- GeLaNNi2 (C2/c): r²SCAN+rVV10 average DOS within approximately ±0.4 eV of the Fermi level 0.619 states/eV per atom
- zinc metavanadate (Amm2), neutral Vac(O) (1-fold site), 36 atoms/cell: DFT-PBEsol (remark: doubtful: the moment doesn't fit the electron count, so bands are partly filled on this k-mesh) total magnetization of the cell 1.792 Bohr magnetons, maximum local spin moment 0.812 Bohr magnetons
- Al4Ge2NiSc2(101) slab (I4/mmm), 7.8 Å thick: DFT-PBEsol (remark: doubtful) average DOS within approximately ±0.2 eV of the Fermi level 0.483 states/eV per atom
- BaCuSeF (P4/nmm), (100) surface, 4.2 Å film: vdW-DF2 electron affinity (EA) 3.41 eV